First-principles data

When a sheet of SiSe in Cmc21 (2 layers) is calculated with r2SCAN+D4, the cleavage energy is 0.2 J/m2.
We ran rVV10 on a sheet of Mo1 S3 Se1 Ta1 in Cm (3 monolayers) and found that its cleavage energy is 0.5 J/m2.
We ran r2SCAN+D3(BJ) on a sheet of I7 Nb3 Te1 in P3m1 (3 monolayers) and found that its cleavage energy is 0.4 J/m2.
We ran SevenNet-l3i5+D3(BJ) (machine-learned potential) on a sheet of SnPt2O6 in C2/m (2 layers) and found that its cleavage energy is 0.4 J/m2.
We ran rev-vdW-DF2 on a sheet of Pt1 S10 Sn4 in C2/m (1L) and found that its cleavage energy is 0.3 J/m2.
We ran r2SCAN+D3(BJ) on a sheet of IrSF in P3m1 (1 layer) and found that its cleavage energy is 0.4 J/m2.
When a sheet of HfSn2PtSe8 in Cm (1 layer) is calculated with rVV10, the cleavage energy is 0.4 J/m2.
We ran r2SCAN+D3(BJ) on a sheet of WMo2Se6 in Cm (1 layer) and found that its cleavage energy is 0.4 J/m2.
When a sheet of Ga2S3 in Cmc21 (2 layers) is calculated with HSE06+D3, the cleavage energy is 0.3 J/m2.
We ran PET-MAD-S 1.6+D3(BJ) (machine-learned potential) on a sheet of Al1 As1 S1 Si1 in P3m1 (1L) and found that its cleavage energy is 0.3 J/m2.
We ran rVV10 on a sheet of S2 Zr1 in R-3m (1L) and found that its cleavage energy is 0.3 J/m2.
We ran SCAN+rVV10 on a sheet of Mo1 S4 V1 in Cm (1L) and found that its cleavage energy is 0.4 J/m2.
We ran rVV10 on a sheet of NbMo2Se6 in Cm (2 layers) and found that its cleavage energy is 0.5 J/m2.
We ran rVV10 on a sheet of ilmenite SnTiO3 (2 monolayers) and found that its cleavage energy is 0.3 J/m2.
We ran rev-vdW-DF2 on a sheet of Ge1 I2 in P-3m1 (1L) and found that its cleavage energy is 0.2 J/m2.
When a sheet of Ge1 Sb1 Te3 in R-3 (2 monolayers) is calculated with HSE06+D3, the cleavage energy is 0.2 J/m2.
When a sheet of S1 Se3 Sn1 Ta1 in Pm (4 monolayers) is calculated with r2SCAN+D3(BJ), the cleavage energy is 0.4 J/m2.
When a sheet of Hf1 S3 Se3 Zr2 in R3 (1L) is calculated with r2SCAN+D3(BJ), the cleavage energy is 0.3 J/m2.
When a sheet of Sn3GeSSe7 in Cm (2 layers) is calculated with HSE06+D3, the cleavage energy is 0.2 J/m2.
When a sheet of Ni5 Se2 Si1 in I4/mmm (3 monolayers) is calculated with r2SCAN+D3(BJ), the cleavage energy is 0.7 J/m2.
We ran rVV10 on a sheet of Hf1 Pt4 S4 Se6 in C2/m (2 monolayers) and found that its cleavage energy is 0.5 J/m2.
When a sheet of As1 S2 in C2 (1L) is calculated with rVV10, the cleavage energy is 0.4 J/m2.
We ran rVV10 on a sheet of S1 Se1 W1 in Pmma (1L) and found that its cleavage energy is 0.5 J/m2.
When a sheet of gamma-H4NI (1L) is calculated with r2SCAN+D3(BJ), the cleavage energy is 0.3 J/m2.
When a sheet of H1 Se2 Ta1 in R3m (3 monolayers) is calculated with DFT-LDA, the cleavage energy is 0.2 J/m2.
When a sheet of TiS2 in R3m (2 layers) is calculated with rev-vdW-DF2, the cleavage energy is 0.4 J/m2.
When a sheet of Ca1 Cl1 S1 Tl1 in R3m (2 monolayers) is calculated with r2SCAN+rVV10, the cleavage energy is 0.5 J/m2.
We ran rVV10 on a sheet of As3 Bi1 S6 in P2_1/m (2 monolayers) and found that its cleavage energy is 0.6 J/m2.
When a sheet of Si1 Te1 in Cmc2_1 (3 monolayers) is calculated with r2SCAN+D4, the cleavage energy is 0.2 J/m2.
When a sheet of Pt1 S1 Se3 Sn1 in Cm (2 monolayers) is calculated with vdW-DF2, the cleavage energy is 0.3 J/m2.
When a sheet of Br2 H1 La1 in P6_3/mmc (2 monolayers) is calculated with r2SCAN+D3(BJ), the cleavage energy is 0.2 J/m2.
When a sheet of MnNi2S6 in C2/m (2 layers) is calculated with r2SCAN+rVV10, the cleavage energy is 0.3 J/m2.